Calculated properties

crystal	symmetry	case	theory	result
TaMo3	P4/nmm, No. 129	titanium dopant on a tantalum site, 1 out of 8	r2SCAN	DOS near EF (about ±0.4 eV) 0.441 states/eV per atom
In3PSb2	P-3m1, No. 164	germanium dopant on a phosphorus site, 1 out of 4	r2SCAN+SOC	DOS near EF (about ±0.4 eV) 0.476 states/eV per atom
Ba2Ga3Al	Fmmm	La substituting for Ba (next to 4 Al and 8 Ga), 1 in 8	OFR2	DOS near EF (about ±0.4 eV) 0.617 states/eV per atom
Fe2Co2PtNi3	Pmm2, No. 25	-	optPBE-vdW	DOS near EF (about ±0.4 eV) 0.891 states/eV per atom; spin polarisation of the electronic states near the Fermi level -48.88 %; highest spin moment of any atom 2.873 μB
YCuAl2	C2/m, No. 12	neutral copper-site vacancy (site 1 of 2), supercell of 36 atoms	HSE06	DOS near EF (about ±0.4 eV) 0.422 states/eV per atom
A15 Ti3Au	-	-	r2SCAN	DOS near EF (about ±0.4 eV) 0.994 states/eV per atom
CuZn2GaSe4	R3m, No. 160	-	r2SCAN	DOS near EF (about ±0.4 eV) 0.206 states/eV per atom
TiAl3	I4/mmm, No. 139	scandium dopant on an aluminum site (site 2 of 5), with 4.17% scandium	HISS	DOS near EF (about ±0.4 eV) 0.335 states/eV per atom
Mg7CuO8	P4/mmm	-	LDA	DOS near EF (about ±0.4 eV) 0.138 states/eV per atom
Ca2Cu4Ga3Si	P-4m2, No. 115	-	WC	DOS near EF (about ±0.4 eV) 0.403 states/eV per atom
2H-NbSe2	-	molybdenum dopant on a niobium site, 1 out of 8	vdW-DF3-opt2	DOS near EF (about ±0.4 eV) 0.695 states/eV per atom
Hf4NbCN4	R3m, No. 160	neutral hydrogen interstitial defect, supercell of 30 atoms	LDA	DOS near EF (about ±0.4 eV) 0.295 states/eV per atom
Sn3Ge3Si8	P1, No. 1	neutral silicon-site vacancy (site 1 of 8), supercell of 42 atoms	vdW-DF-cx	DOS near EF (about ±0.4 eV) 0.157 states/eV per atom
MgY2Cu2	P4/mbm	neutral Y interstitial, 30-atom cell	LDA	DOS near EF (about ±0.4 eV) 0.752 states/eV per atom
AuIn2	Fm-3m, No. 225	titanium dopant on an indium site, with 25% titanium	HSE06	DOS near EF (about ±0.4 eV) 0.386 states/eV per atom
Ag12In6Sn	R-3, No. 148	neutral indium-on-silver antisite defect (10-fold site), supercell of 38 atoms	r2SCAN	DOS near EF (about ±0.4 eV) 0.277 states/eV per atom